Calculated properties

Formula, Space group, System, Functional, Result, expt.
Pb3Ge5, Amm2, +2.25% biaxial strain in the (010) plane, r²SCAN, lattice parameter a 4.458 angstrom; b lattice parameter 8.411 angstrom; c-axis length 12.87 angstrom; density ρ 6.776 g cm⁻³; mean nearest-neighbour distance 2.615 angstrom; smallest first-neighbour distance of lead 2.716 angstrom, -
α-sodium aluminum dioxide, "R-3m, rhombohedral", -, r²SCAN, lattice parameter a 2.863 angstrom; c-axis length 15.81 angstrom; density ρ 3.638 g cm⁻³; mean nearest-neighbour distance 2.030 angstrom, "a = 2.868, c = 15.88 Å (α-NaFeO2 type), density 3.61 g/cm³ (α-NaFeO2 type, high-pressure form, synthesised at 110 kbar and 900 C)"
Li₃Sc₃Ag₃Al₂Ga, "Imm2, orthorhombic", ε_biax = -0.5% in the (001) plane, r²SCAN, lattice parameter a 4.532 angstrom; b lattice parameter 13.60 angstrom; c-axis length 6.478 angstrom; density ρ 5.016 g cm⁻³; mean nearest-neighbour distance 2.766 angstrom; smallest first-neighbour distance of gallium 2.763 angstrom, -
SnGe, P-3m1, +1.6% biaxial strain in the (0001) plane, r²SCAN, lattice parameter a 4.381 angstrom; c-axis length 7.156 angstrom; density ρ 5.343 g cm⁻³; mean nearest-neighbour distance 2.645 angstrom; smallest first-neighbour distance of tin 2.664 angstrom; longest Sn–neighbour distance in the first coordination sphere 2.767 angstrom, -
Nb4Mn, I4/m, -, r²SCAN, lattice parameter a 7.216 angstrom; c-axis length 3.176 angstrom; density ρ 8.565 g cm⁻³; mean nearest-neighbour distance 2.706 angstrom; smallest first-neighbour distance of niobium 2.706 angstrom; longest Nb–neighbour distance in the first coordination sphere 3.341 angstrom, -
MgGeP₂O₈, "C2/m, monoclinic", [001] axis strained uniaxially by +1%, r²SCAN, lattice parameter a 7.670 angstrom; b lattice parameter 5.135 angstrom; c-axis length 6.425 angstrom; density ρ 3.765 g cm⁻³; mean nearest-neighbour distance 1.591 angstrom; smallest first-neighbour distance of magnesium 1.968 angstrom, -
SrCaMgAsSb, Cmc21, -, HSE, lattice parameter a 4.499 angstrom; b lattice parameter 17.16 angstrom; c-axis length 7.677 angstrom; density ρ 3.909 g cm⁻³; mean nearest-neighbour distance 2.865 angstrom; average distance from Mg to its 4 nearest neighbors 2.790 angstrom, -
Sr₂AlAsO₆, "Fm-3m, cubic", [111] axis strained uniaxially by -1%, r²SCAN, lattice parameter a 7.526 angstrom; density ρ 5.814 g cm⁻³; mean nearest-neighbour distance 2.011 angstrom; smallest first-neighbour distance of strontium 2.648 angstrom; longest Sr–neighbour distance in the first coordination sphere 2.671 angstrom; ⟨ε_⊥⟩ 0.151 %, -